Calculated properties

compound, space group, case, functional, remark, result
"Mo (110), bare", -, "reaction Mo(PhEt)2 → Mo(PhEt)* + PhEt* (Mo(PhEt)2 = bis(ethylbenzene)molybdenum) at a full inhibitor layer of bis(dimethylamino)dimethylsilane (bound by SiMe2(NMe2)2 → SiC6H17N2* + ½ H2; 2.0 per nm²), A = 1.54 nm² per cell", optB88-vdW//r2SCAN+rVV10, "not checked against measurements; a higher saddle may lie on the way; a structure isn't fully relaxed; from a constrained structure, not a true saddle; the inhibitors move aside, over an unknown barrier", "transition-state energy relative to the separated reactants 2.96 eV; ETS(inhibited) − ETS(uninhibited), each at its best site 5.89 eV"
elementary step CH3O* → CH3* + O* at the Ni/Si-terminated (111) surface of NiSi, -, -, harmonic transition-state theory on RPBE//rev-vdW-DF2, -, "log10 of the forward rate constant in s⁻¹ at 200 °C -3.0; log10 of the forward rate constant in s⁻¹ at 300 °C -0.1; log10 of the forward rate constant in s⁻¹ at 400 °C 2.0; log10 of the reverse rate constant in s⁻¹ at 300 °C, per site at unit coverages -11.3"
"NH2/NH-terminated amorphous Si3N4 (4.3 NH2/nm², 4.3 NH/nm²)", -, "reaction Ru(chd)(CO)3 → RuC9H8O3(NH2)* (in which the surface's Si-N bond parts, with what it took from the surface in brackets; Ru(chd)(CO)3 = tricarbonyl(1,3-cyclohexadiene)ruthenium), A = 1.16 nm² per cell", HSE06-D3(BJ)//r2SCAN+rVV10, not checked against measurements; its edge-sharing tetrahedra may be unusually reactive; one patch of a glass that a learned potential made; the slab has a lower form, reaction energy from the separated reactants to the adsorbed products -0.74 eV
formation of the PdO⁺/Br⁻ ion pair in electron collisions with free PdOBr molecules, -, -, PBE0-D3(BJ)//ωB97X-D3(BJ), not checked against measurements, thermochemical reaction threshold ΔE(0 K) 8.23 eV
gaseous ZrF3(NH2), -, name: amidotrifluorozirconium, ωB97X-D3(BJ), -, zero point energy (ZPE) 0.825 eV; lowest harmonic frequency 19 cm-1; highest harmonic vibrational frequency 3656 cm-1
a-InGaZnO4 (cooling rate 270 K/ps), -, "In atom (bonded to 6 O at 2.11 to 2.41 Å), defect-free, melt-quenched sample 7", HSE06 on r2SCAN geometries, "such values missed their lab check, which had only other elements; a learned potential made the glass; the sign means little, as η is near 1", ¹¹⁵In quadrupolar coupling constant C_Q 178 MHz
a Si dangling bond (backed by three O) near the interface of SiO2 on Si(001) under 1.5% biaxial tension, -, "3.6 Å into the amorphous SiO2 from interface 2, total charge 0, reaction: Si• + H2 → Si-H + H", r2SCAN + harmonic transition-state theory, one path at one site in one model; only H's modes are counted; no tunnelling; the same calculation in HSE06 missed its lab check, factor by which the forward reaction is faster with hydrogen than with deuterium at 125 °C 5.1; factor by which the forward reaction is faster with hydrogen than with deuterium at 400 °C 3.0; deuterium kinetic isotope effect (kH/kD) for the backward reaction at 125 °C 2.3; deuterium kinetic isotope effect (kH/kD) for the backward reaction at 400 °C 1.8
reaction CCHCHCHO* + O* → CCHCHCO* + OH* on the Ru(10-11) surface, -, -, RPBE//rev-vdW-DF2, not checked against measurements, reaction energy with each species adsorbed separately 0.23 eV
wurtzite GaN, #186, Pt incorporated on the Ga sublattice, HSE06, -, "nearest-neighbor Pt-N distance (charge state -1) 2.07 angstrom; Δr(Pt) from the lattice site, q = -1 0.29 angstrom; nearest-neighbor Pt-N distance (charge state -2) 2.04 angstrom; Δr(Pt) from the lattice site, q = -2 0.51 angstrom"
gaseous AsF⁻, -, "doublet, anion of: arsenic monofluoride", ωB97X-D3(BJ), -, R_As–F 1.842 angstrom
zinc-blende GaAs, F-43m, "Y on Ga's site next to a vacancy of Ga, in the lowest form on its migration path", PBEsol, the same calculation in r2SCAN missed its lab check, "V_rel (q = -3, EF = VBM) -5.6 Å^3; relaxation volume at charge -3, Fermi level at the bottom of the conduction band -57.0 Å^3"
gaseous SMe, -, name: methanethiyl radical, ωB97M-V//ωB97X-D3(BJ), -, S 3p AO contribution to the excess-electron MO (optimized anion) 94 %; H 1s AO contribution to the excess-electron MO (optimized anion) 4 %; root-mean-square radius of the excess electron's orbital at the optimized anion geometry 1.5 angstrom
"transition state in the aqueous cleavage of the Si-N bond of Si(NH2)-NH at a corner of the cage Si4(NH)6, whose other corners bear H (a cluster model of silicon nitride) by HF", -, "3 further explicit waters, etchant at 1 mol/L, direct path with no adduct; at this point: Si-F forms and Si-N breaks", ωB97M-V/SMD//B3LYP-D4, -, "Si-N Wiberg bond order (bond to the leaving group) 0.52; charge of the central Si in Knizia's intrinsic atomic orbital scheme 1.73 e; charge of the departing N atom in the intrinsic atomic orbital basis -0.95 e; WBI(Si–F, forming) 0.09"
"P21/c Hf0.5Zr0.5O2 with 3.12% of the cations replaced by Sr, charge-balanced by O vacancies at 1.56% site concentration", -, "polar-phase (001) in-plane lattice, ε∥ = -2%, this phase in its lowest-energy epitaxial orientation, single quasirandom Zr16Hf15SrO63 supercell", r2SCAN+rVV10, -, mass density 8.020 g/cm^3; effective polar phonon frequency ω_eff 359 cm-1
Si adatom on Si-terminated fluorite CoSi2(311), -, "ideal bulk truncation, energetically most favorable termination", RPBE, not checked against measurements; this ideal face wouldn't be stable in equilibrium, "effective formation energy for the stoichiometric composition of the bulk at 300 °C, relative to that bulk -0.49 eV"
clean NiAl(110) surface, -, "surface Al atom (bonded to 6 Ni and 2 Al, and to O of the adsorbate; 0.2 Å above the adsorbate-free surface's top heavy atom; one of 2 alike) beside intact adsorbed Ti(OMe)4, adsorption density 1.08 nm⁻²", PBEsol ΔSCF on r2SCAN+rVV10 geometries, "its lab check passed, but had no case like this; its calibration, in a metal, may not carry over", binding energy Eb of the aluminum 2p3/2 level with respect to the Fermi energy after calibration to one experimental line 72.88 eV
Ga in place of one Rh atom 4.3 Å below the Al/Rh-terminated RhAl(110) surface, -, -, r2SCAN+rVV10 on rescaled rev-vdW-DF2 geometries, the same calculation in rev-vdW-DF2 missed its lab check on pure metals, formation energy of substitutional Ga at the Rh site relative to GaH3(g) − 3/2 H2(g) and Rh(s) 1.63 eV
4H-SiC, -, "Si self-interstitial, most favourable atomic arrangement for each defect charge", DD-r2SCAN, not checked against measurements, "relaxation volume ΔV_rel of the 0 charge state 15.1 Å^3; formation energy sensitivity to equibiaxial tensile strain in the (001) plane for the defect with charge 0, ∂E_form/∂ε -250 meV/%; strain derivative of the defect formation energy for uniaxial stress along [100] (tensile strain positive), charge state 0, minimum over defect orientations -141 meV/%; dE_f/dε for uniaxial stress ∥ [100] (ε > 0 in tension, q = 0, max. over orientations) -17 meV/%"
monoclinic HfO2, P21/c, "La on Hf's site next to interstitial H, net spin 1 μB at charge -1 and 0 μB at charge -2, in a metastable form at charge -1", DD-r2SCAN, one charge is never the lowest (negative U); such values missed their lab check, "reorganization energy in charge state -1, from the optimized geometry of charge state -2 1.67 eV; Huang–Rhys factor on the q = -1 potential energy surface, starting from the q = -2 structure 61; effective vibrational energy ħΩ of the charge -1 state along the -1/-2 configuration coordinate 24 meV; reorganization energy in charge state -2, from the optimized geometry of charge state -1 2.12 eV; Huang–Rhys factor on the q = -2 potential energy surface, starting from the q = -1 structure 65; effective vibrational energy ħΩ of the charge -2 state along the -1/-2 configuration coordinate 30 meV"
aqueous-phase [Cu(H2NSO3)(H2O)3], -, "roughly tetrahedral, singlet, ligand bound by 1 amide N; ligand, in any protonation state: sulfamate", ωB97M-V/SMD//B3LYP-D4 with no outer waters, -, Wiberg bond order from Cu to the ligand's amide N 0.19; minimum Cu–water Wiberg bond order 0.07; highest Wiberg bond index (WBI) between Cu and a coordinated water molecule 0.15
reaction C2F(g) + e⁻ → C2(g) + F⁻(g), -, parent molecule: fluoroethynyl radical, B2GP-PLYP-D3(BJ)//ωB97X-D3(BJ), not checked against measurements, thermochemical reaction threshold ΔE(0 K) 1.37 eV
beta-MoSi2, P6222, interstitial Na, DD-RSH-CAM, the carriers may be the host's own; a lower state may be missing; a further charge may be stable; this method missed its lab check, highest stable charge state 1 e; lowest thermodynamically stable charge state 0.00 e
gaseous Hf(NMe2)4(thf), -, thf: tetrahydrofuran, PBE0-D3(BJ), -, "shortest center-to-ligand Hf-N distance 2.051 angstrom; d_max(Hf-N), center to ligand 2.064 angstrom; Hf-O internuclear separation (center-ligand) 2.464 angstrom; intrinsic atomic orbital partial charge on the central hafnium 1.37 e; net atomic charge of the central hafnium atom by Bader partitioning 2.50 e"
formation of the POBr⁺/O⁻ ion pair in electron collisions with free PO2Br molecules, -, -, r2SCAN-D4//ωB97X-D3(BJ), not checked against measurements, thermochemical reaction threshold ΔE(0 K) 14.01 eV
corundum (Al2O3), -, "vacant Al site next to N incorporated on the O sublattice, charge -3, spin 1/2, about C1 symmetry, nucleus: O with 3 Al at 1.76 to 1.85 Å, 2.7 Å from the atom with the most spin", HSE06, -, p-projected spin magnetization within the atom's PAW sphere 0.012 electrons
nitrogen–antimony neutral-atom pair in isolation, -, "b = 0 trajectory on the lowest electronic state found, as a function of relative translational energy", scalar-relativistic MP2, not checked against measurements, apsis of the collision at 1 eV 1.459 angstrom; apsis of the collision at 3 eV 1.413 angstrom; apsis of the collision at 10 eV 1.304 angstrom; apsis of the collision at 30 eV 1.141 angstrom; apsis of the collision at 100 eV 0.898 angstrom; apsis of the collision at 300 eV 0.666 angstrom
3R-MoS2, R3m, Zn on Mo's site, DD-RSH-CAM, -, "nearest-neighbor Zn-S distance (charge state -3) 2.46 angstrom; Δr(Zn) from the lattice site, q = -3 0.02 angstrom"
gaseous AsOF, -, name: fluorooxoarsenic, B2GP-PLYP-D3(BJ)//ωB97X-D3(BJ), not checked against measurements, first vertical ionization energy 11.86 eV; IE_ad 11.43 eV; vertical electron affinity EA_v 0.98 eV; adiabatic electron affinity 1.26 eV; anion VDE 1.37 eV
amorphous In-Ga oxide (In:Ga = 1:1), -, "O vacancy (charge +1; the missing O was bonded to 1 In and 2 Ga; nearest metals Ga at 1.7 Å, In at 1.9 Å, Ga at 2.5 Å, Ga at 3.3 Å and In at 3.4 Å)", HSE06 on r2SCAN geometries, not checked against measurements; a learned potential made the glass; this form is never the stable one in HSE06, "overall ESR hyperfine broadening from In, Ga and H nuclei (standard deviation σ) 226.8 mT; second-moment width √M2 of the full In, Ga and H ESR hyperfine envelope omitting the nucleus with the largest share of M2 32.1 mT; normalized participation ratio of the spin density (~180-atom cell) 0.040"
first transition state in the aqueous cleavage of the Si-O bond of Si(OH)F2-OSiH3 (a cluster model of SiO2) by water (helped by F⁻), -, "3 further explicit waters, etchant at 1 mol/L, associative path; at this point: Si-O forms and H transfer", B3LYP-D4/C-PCM, -, length of the Si–O bond to the leaving group 1.623 angstrom; imaginary-mode frequency νi (magnitude) 157 cm-1; Si···O distance for the bond being formed 2.195 angstrom; attack angle relative to the bond to the leaving group 87 °
rutile cell of 8 TiO2 formula units with 2 Ti replaced with Al and 1 O atom removed, -, "lowest arrangement found, (101) film strained 50% of the way to the lattice of SnO2, space group P1, the ideal rutile cell's axes, single domain at 0 K and fixed strain", r2SCAN+rVV10 with PBEsol's Born charges and ε∞, "this method missed its lab check; the cell is polar, so this may be a frozen ferroelectric's response; undoped rutile TiO2 comes out much too soft", "cross-plane relative permittivity εr from the D–E chord between ±1 MV/cm 64.8; P_ind normal to the film (E = 1 MV/cm, stiffer sense) 5.49 μC/cm2; out-of-plane energy storage density at 1 MV/cm (stiffer polarity) 2.69 J/cm³"
Y2Cu2In, #127, crystal structure from r2SCAN, HSE06, -, "ballistic-limit conductance per cross-sectional area, current crossing the (001) plane 0.640 ×10¹⁵ S/m²; ballistic-limit conductance per cross-sectional area, current crossing the (100) plane 0.444 ×10¹⁵ S/m²; ballistic-limit conductance per cross-sectional area, current crossing the (110) plane 0.426 ×10¹⁵ S/m²; ballistic-limit conductance per cross-sectional area, current crossing the (101) plane 0.651 ×10¹⁵ S/m²; ballistic-limit conductance per cross-sectional area, current crossing the (111) plane 0.635 ×10¹⁵ S/m²"